{"formula": "CdCl2(0001) covered by HfRu(111)", "xc": "r2SCAN+rVV10 with HSE06 band edges", "remark": "this method failed a lab check: a barrier's change between two metals on one substrate", "electron barrier [eV]": 0.476, "hole barrier [eV]": 4.39}
{"formula": "BaZrO3(100) covered by δ-NbN(100)", "xc": "r2SCAN+rVV10 with HSE06 band edges", "remark": "this method failed a lab check: a barrier's change between two metals on one substrate", "electron barrier [eV]": 0.226, "hole barrier [eV]": 4.45}
{"formula": "Cmc21 WP2(111) on Pnma Sb2Se3(100)", "xc": "r2SCAN+rVV10 with HSE06 band edges", "remark": "this method failed a lab check: a barrier's change between two metals on one substrate", "electron barrier [eV]": 0.733, "hole barrier [eV]": 0.608}
{"formula": "monolayer WSSe (S side down)/Sb(01-12) interface", "xc": "r2SCAN+rVV10 with HSE06 band edges", "remark": "this method failed a lab check: a barrier's change between two contacts, against spectra", "electron barrier [eV]": 0.369, "hole barrier [eV]": 1.56}
{"formula": "Bi2Se3O10(100) covered by Cu(110)", "xc": "r2SCAN+rVV10 with HSE06 band edges", "remark": "this method failed a lab check: a barrier's change between two metals on one substrate", "electron barrier [eV]": 2.00, "hole barrier [eV]": 2.69}
{"formula": "Hf on ZnS(110)", "xc": "r2SCAN with HSE06 band edges", "remark": "this method failed a lab check: a barrier's change between two contacts on one III–V crystal; this method failed a lab check: a barrier's change between two nitrides or other such compounds on Si or Ge", "electron barrier [eV]": 0.854, "hole barrier [eV]": 2.50}
{"formula": "P6/mmm NbAu2(10-11) on F-43m InSb(110)", "xc": "r2SCAN+rVV10 with HSE06 band edges", "remark": "this method failed a lab check: a barrier's change between two metals on one substrate", "electron barrier [eV]": -0.311, "hole barrier [eV]": 0.399}
{"formula": "RuAs2(010) covered by Ti2AlC(0001)", "xc": "r2SCAN+rVV10 with HSE06 band edges", "remark": "this method failed a lab check: a barrier's change between two metals on one substrate", "electron barrier [eV]": 0.0177, "hole barrier [eV]": 0.980}
{"formula": "Fm-3m Au(100) on P-3m1 Pr2O2Se(0001)", "xc": "r2SCAN+rVV10 with HSE06 band edges", "remark": "this method failed a lab check: a barrier's change between two metals on one substrate; 4f levels left out", "electron barrier [eV]": 2.03, "hole barrier [eV]": 0.976}
{"formula": "CsH(100) covered by PdTe(10-10)", "xc": "r2SCAN+rVV10 with HSE06 band edges", "remark": "this method failed a lab check: a barrier's change between two metals on one substrate", "electron barrier [eV]": 2.83, "hole barrier [eV]": 0.393}
{"formula": "monolayer ZrS3/CoSi2(111) interface", "xc": "r2SCAN+rVV10 with HSE06 band edges", "remark": "this method failed a lab check: a barrier's change between two contacts, against spectra", "electron barrier [eV]": 0.382, "hole barrier [eV]": 1.64}
{"formula": "Cr3Si on a ZnSe(001) substrate", "xc": "r2SCAN with HSE06 band edges", "remark": "this method failed a lab check: a barrier's change between two contacts on one III–V crystal; this method failed a lab check: a barrier's change between two nitrides or other such compounds on Si or Ge", "electron barrier [eV]": 1.43, "hole barrier [eV]": 0.859}
{"formula": "ScAl3N4(010) [wurtzite (11-20)] covered by CuAl2(211)", "xc": "r2SCAN+rVV10 with HSE06 band edges", "remark": "this method failed a lab check: a barrier's change between two metals on one substrate", "electron barrier [eV]": 2.04, "hole barrier [eV]": 3.00}
{"formula": "I4/mcm Ta5Si3(110) on P61 In2Se3(10-10)", "xc": "r2SCAN+rVV10 with HSE06 band edges", "remark": "this method failed a lab check: a barrier's change between two metals on one substrate", "electron barrier [eV]": 0.639, "hole barrier [eV]": 1.23}
{"formula": "monolayer PdS2/VSe2 interface", "xc": "r2SCAN+rVV10 with HSE06 band edges", "remark": "this method failed a lab check: a barrier's change between two contacts, against spectra", "electron barrier [eV]": 1.15, "hole barrier [eV]": 1.09}
{"formula": "La2Zr2O7(110) covered by ZrB12(110)", "xc": "r2SCAN+rVV10 with HSE06 band edges", "remark": "this method failed a lab check: a barrier's change between two metals on one substrate", "electron barrier [eV]": 2.19, "hole barrier [eV]": 3.36}
{"formula": "Cu on a CdS(0001) substrate", "xc": "r2SCAN with HSE06 band edges", "remark": "this method failed a lab check: a barrier's change between two contacts on one III–V crystal; this method failed a lab check: a barrier's change between two nitrides or other such compounds on Si or Ge", "electron barrier [eV]": 0.361, "hole barrier [eV]": 1.80, "measured": "Cu on CdS: Schottky barrier for electrons = 0.5 eV (300 K, n-type, chemically prepared surface, photoelectric)"}
{"formula": "HfS3(001) covered by Ag(110)", "xc": "r2SCAN+rVV10 with HSE06 band edges", "remark": "this method failed a lab check: a barrier's change between two metals on one substrate", "electron barrier [eV]": 0.199, "hole barrier [eV]": 1.74}
{"formula": "CaSb2O6(10-12) covered by Ag(100)", "xc": "r2SCAN+rVV10 with HSE06 band edges", "remark": "this method failed a lab check: a barrier's change between two metals on one substrate", "electron barrier [eV]": 1.28, "hole barrier [eV]": 3.52}
{"formula": "Cu(001)/Y2SiO5(001) interface", "xc": "r2SCAN+rVV10 with HSE06 band edges", "electron barrier [eV]": 3.42}
{"formula": "Ba2SnO4(001) covered by SrMg(100)", "xc": "r2SCAN+rVV10 with HSE06 band edges", "remark": "this method failed a lab check: a barrier's change between two metals on one substrate", "electron barrier [eV]": 0.176, "hole barrier [eV]": 4.25}
{"formula": "GdInO3(11-20) covered by TaIrTe4(001)", "xc": "r2SCAN+rVV10 with HSE06 band edges", "remark": "this method failed a lab check: a barrier's change between two metals on one substrate; 4f levels left out", "electron barrier [eV]": 1.54, "hole barrier [eV]": 2.00}
{"formula": "SeO2(100) covered by Pt(111)", "xc": "r2SCAN+rVV10 with HSE06 band edges", "remark": "this method failed a lab check: a barrier's change between two metals on one substrate", "electron barrier [eV]": 1.08, "hole barrier [eV]": 3.94}
{"formula": "BaHBr(001) covered by Al(100)", "xc": "r2SCAN+rVV10 with HSE06 band edges", "remark": "this method failed a lab check: a barrier's change between two metals on one substrate", "electron barrier [eV]": 2.10, "hole barrier [eV]": 1.98}
{"formula": "LaSb5O12(10-14) covered by Ti5Si3(10-10)", "xc": "r2SCAN+rVV10 with HSE06 band edges", "remark": "this method failed a lab check: a barrier's change between two metals on one substrate", "electron barrier [eV]": 0.976, "hole barrier [eV]": 3.73}
{"formula": "Rh(111)/Y2O3(110) interface", "xc": "r2SCAN+rVV10 with HSE06 band edges", "electron barrier [eV]": 2.71}
{"formula": "K on a GaAs(100) substrate", "xc": "r2SCAN with HSE06 band edges", "remark": "this method failed a lab check: a barrier's change between two contacts on one III–V crystal; this method failed a lab check: a barrier's change between two nitrides or other such compounds on Si or Ge", "electron barrier [eV]": 0.694, "hole barrier [eV]": 0.531}
{"formula": "Cu3NbS4(110) covered by IrO2(100)", "xc": "r2SCAN+rVV10 with HSE06 band edges", "remark": "this method failed a lab check: a barrier's change between two metals on one substrate", "electron barrier [eV]": 1.39, "hole barrier [eV]": 1.19}
{"formula": "Sr3P4(110) covered by Hf3AlN(001)", "xc": "r2SCAN+rVV10 with HSE06 band edges", "remark": "this method failed a lab check: a barrier's change between two metals on one substrate", "electron barrier [eV]": 0.244, "hole barrier [eV]": 1.26}
{"formula": "AlN(10-10) covered by Ti6Ge5(010)", "xc": "r2SCAN+rVV10 with HSE06 band edges", "remark": "this method failed a lab check: a barrier's change between two metals on one substrate", "electron barrier [eV]": 2.50, "hole barrier [eV]": 3.15}
{"formula": "tetragonal GeO2(100) covered by Pt(111)", "xc": "r2SCAN+rVV10 with HSE06 band edges", "remark": "this method failed a lab check: a barrier's change between two metals on one substrate", "electron barrier [eV]": 0.621, "hole barrier [eV]": 3.13}
{"formula": "monolayer MoSi2N4/Ta(100) interface", "xc": "r2SCAN+rVV10 with HSE06 band edges", "remark": "the sheet didn't stay whole; this method failed a lab check: a barrier's change between two contacts, against spectra", "electron barrier [eV]": -0.0242, "hole barrier [eV]": 2.40}